First-principles data

Formula & Space group & Case & Theory & Remark & Result \\
\hline
wurtzite-type CoO(0001) surface with a bridging OH coverage of 5.7 nm⁻² (model of the native oxide of Co) & - & reaction C6H6N* + H* → aniline at a full inhibitor layer of aniline (bound by aniline + OH* → C6H6N* + H2O; 3.6 per nm²), 1.40 nm² supercell & HSE06-D3(BJ)//r2SCAN+rVV10 & r2SCAN+rVV10 missed its lab check on layers' densities and losses; a lower path may exist & activation barrier 0.90 eV \\
orthorhombic Hf1 O4 Zr1 & Cmmm & interstitial H atom & DD-RSH-CAM & a lower state may be missing; the carriers may be the host's own; this method missed its lab check & transition level above valence band (+1/-1) 5.02 eV; transition level below conduction band (+1/-1) 1.43 eV \\
gas-phase dissociative ionization e⁻ + AlMe(OH) → Al(OH)⁺ + CH3 + 2 e⁻ & - & - & ωB97M-V//ωB97X-D3(BJ) & not checked against measurements & thermochemical threshold energy at 0 K 10.33 eV \\
wurtzite AlN doped with 16.7% Lu on the cation sites & - & (0001) film, +2% biaxial strain, Al₄₀Lu₈N₄₈ SQS cell, homogeneous polarization switching via the h-BN-like structure & LDA & not checked against measurements & switching barrier 212.2 meV per formula unit; energy of the reversed state relative to the start, with the dopants left in place 1.7 meV per formula unit; spontaneous polarization (half the charge switched along c) 110.7 μC/cm² \\
alpha-GaN & - & interstitial Cr atom & r2SCAN & - & Bader charge of the Cr atom (defect charge +3) 1.47 e; Bader charge of the Cr atom (defect charge +2) 1.19 e; Bader charge of the Cr atom (defect charge +1) 0.84 e; Bader charge of the Cr atom (defect charge 0) 0.80 e \\
intermediate in the aqueous oxidation of the Si-H bond of Si(OSiH3)(SiH3)(OH)-H (a cluster model of silicon with oxygen) by H2O2 & - & 3 further explicit waters, etchant at 1 mol/L, multistep oxidation; at this point: adduct & ωB97M-V/SMD//B3LYP-D4 & - & Si-H Wiberg bond order (bond to the leaving group) 0.84; intrinsic atomic orbital charge on the central Si 1.22 e; intrinsic atomic orbital charge on the leaving H -0.22 e \\
aqueous speciation reaction [B(OH)₃] + C₆H₈O₇ = [B(C₆H₆O₇)(OH)(H₂O)] + H₂O & - & ligand, in any protonation state: citrate & ωB97M-V/SMD//B3LYP-D4 with 12 explicit outer waters & not checked against measurements, and ωB97M-V/SMD's mean absolute error on binding constants is 1.8 log units & log10 of the equilibrium constant at 25 °C 0.7; standard Gibbs energy of reaction at 25 °C -3.8 kJ/mol \\
third transition state (TS3) on the pathway in which HF₂⁻ attacks SiF₃-SnH₃ (a cluster representing SiGeSn) in water and cleaves its Si–Sn bond & - & 3 further explicit waters, etchant at 1 mol/L, associative path; at this point: Si-Sn breaks & ωB97M-V/SMD//B3LYP-D4 & - & Si-Sn Wiberg bond order (bond to the leaving group) 0.18; intrinsic atomic orbital charge on the central Si 2.03 e; intrinsic atomic orbital charge on the leaving Sn -0.12 e \\
rutile GeO₂ & - & Ge-site Ni, energetically preferred configuration in each charge state & HSE06 & the supercell may bias an open shell's anisotropy; not checked against measurements & change in formation energy at a hydrostatic volume change of -1.5% (charge -2, Fermi level at the valence band top) 156 meV; change in formation energy at a hydrostatic volume change of +1.5% (charge -2, Fermi level at the valence band top) -154 meV; change in formation energy at -2% biaxial strain in the (001) plane (charge -2, Fermi level at the valence band top) 283 meV; change in formation energy at +2% biaxial strain in the (001) plane (charge -2, Fermi level at the valence band top) -228 meV; change in formation energy at -1% strain under uniaxial stress along [100] (charge -2, Fermi level at the valence band top) 47 meV; change in formation energy at +1% strain under uniaxial stress along [100] (charge -2, Fermi level at the valence band top) -25 meV \\
amorphous BN (sp²-bonded) containing one interstitial In atom & - & charge q = +1, average of all cells & r2SCAN+rVV10 on r2SCAN geometries & not checked against measurements; the glass is a bond-switching model & barrier to migrate 10 Å from its lowest site 3.83 eV \\
3C-SiC & F-43m & Ni on Si's site & DD-RSH-CAM & this method missed its lab check & highest stable charge 1 e; lowest stable charge -2 e \\
gas-phase reaction Al(CH3CH(CH3)O)(CH3)2 + SiH(OSiH3)3 → AlH(CH3CH(CH3)O)(CH3) + Si(CH3)(OSiH3)3 & - & second reactant: a molecular model of a hydride; surface modeled: silica & PW6B95-D3(BJ)//ωB97X-D3(BJ) & not checked against measurements & reaction enthalpy at 298 K -13.6 kJ/mol \\
InGaZnO₄ in the amorphous state & - & O atom (bonded to 1 In and 3 Zn; to 2 In and 2 Zn without the defect; 2.50 Å from the defect) at an O vacancy holding two H (charge 0; as two H on metals; the missing O was bonded to 1 In and 2 Ga; nearest metals Ga at 2.0 Å, Ga at 2.0 Å, In at 2.4 Å, Zn at 2.9 Å and Zn at 3.0 Å) & r2SCAN & such values missed their lab check; a learned potential made the glass & quadrupole coupling C_Q of ¹⁷O 2.65 MHz; field-gradient asymmetry η 0.39 \\
the reaction CH3C(CH)CH2* → CH3C(CH)CH* + H* on Si-terminated hexagonal MoSi2(10-11) & - & - & optB88-vdW//rev-vdW-DF2 & not checked against measurements & reaction energy (each species adsorbed separately) -0.44 eV \\
layered hexagonal phase of Al₀.₇₅Sc₀.₂₅N with a lanthanum cation fraction of 8.33%, constrained to stay flat & - & in-plane cell vectors of the wurtzite phase's (0001) plane scaled by +1% biaxial strain, one special quasi-random Al₃₂Sc₁₂La₄N₄₈ cell & r2SCAN+rVV10 & not checked against measurements & energy relative to the wurtzite film 281.7 meV per formula unit \\
H interstitial near the amorphous SiO₂/amorphous InGaZnO₄ interface & - & amorphous SiO₂ layer, 4.1 Å away from interface 2, bonded to 1 oxygen when the charge is +1 and to 1 silicon when it is -1, Fermi level at the top of the valence band of amorphous InGaZnO₄, with respect to H₂ molecules & r2SCAN & one site in one model; not checked against measurements & formation energy (charge +1) -1.47 eV; formation energy (charge 0) 2.26 eV \\
SiCl₄ adsorbate on Si(110) with a complete Si–H termination layer & - & associative (non-dissociative) adsorption at 0.80 nm⁻² & r2SCAN+rVV10 & not checked against measurements & adsorption energy (negative if bound) -0.30 eV \\
reaction cymene* + O* → cyclo[C(C(CH3)2)CHCHC(CH3)CHCH]* + OH* on Ru(10-11) & - & cymene: p-cymene & r2SCAN+rVV10//rev-vdW-DF2 & not checked against measurements & reaction energy (each species adsorbed separately) -0.03 eV \\
ligand exchange [Cu(NH₃)₃(H₂O)]⁺ + NH₃ → [Cu(NH₃)₄]⁺ + H₂O in water & - & - & r2SCAN-D4/SMD//B3LYP-D4 with 12 explicit outer waters & the same calculation in ωB97M-V/SMD missed its lab check; the method's mean absolute error on like measurements is 1.9 log units & log10 of the binding constant at 25 °C 0.2 \\
α-Ga₂O₃ & R3̄c & Ga-site Mg, each chemical potential set to the energy per atom of the pure element & HSE06 & not checked against measurements & formation energy with Fermi level in mid gap -0.66 eV; most stable charge with Fermi level in mid gap -1 e; formation energy with Fermi level at valence band top (charge +1) -0.04 eV; formation energy with Fermi level at valence band top (charge -1) 1.66 eV \\
amorphous multicomponent oxide with In, Ga and Zn cations in a mole ratio of 10:1:1 & - & O atom (bonded to 3 In and 1 Zn; 2.83 Å from the defect) at an O vacancy holding one H (charge +1; as H on metal; the missing O was bonded to 4 In; nearest metals In at 2.1 Å, In at 2.2 Å, In at 2.3 Å, In at 2.6 Å and In at 3.5 Å) & HSE06 on r2SCAN geometries & such values missed their lab check; a learned potential made the glass & quadrupole coupling C_Q of ¹⁷O -2.87 MHz \\
water-induced Si–O bond scission of Si(OH)F₂-OH in aqueous medium & - & alternative associative route rather than the lowest found, in neat water with 3 additional explicit waters & LC-ωPBE-D3(BJ)/SMD//B3LYP-D4 & this method missed its lab check; the vibrations don't confirm a saddle & Gibbs energy barrier at 25 °C (largest rise from the reactants or any minimum reached first) 66.2 kJ/mol \\
single-silanol-terminated (101) surface of α-cristobalite SiO₂ with a hydroxyl density of 4.9 nm⁻² & - & etch step (*O)SiF3 + CHF3(g) → *OCHF2 + SiF4(g) (CHF3 breaking the last Si-O back bond; once the site has reacted with 2 HF), 1.63 nm² surface cell & r2SCAN+rVV10 & so low a frequency is only rough & lower bound on the transition state's imaginary frequency 74 cm-1 \\
gas-phase formation of the bare Sn⁺ ion via e⁻ + Sn(O₂CH) → Sn⁺ + O₂CH + 2e⁻ & - & - & CCSD(T)//ωB97X-D3(BJ) & not checked against measurements & thermochemical threshold energy at 0 K 11.34 eV \\